First-principles data

| crystal | space group | case | method | QS(Ir) [mm/s] | electric field gradient Vzz at Ir [×10²¹ V/m²] | EFG asymmetry (Ir) |
|---|---|---|---|---|---|---|
| Ca2Ir2Sn3 | C2/m, #12 | 193Ir Mössbauer effect | r²SCAN | 1.14 | 7.36 | 0.10 |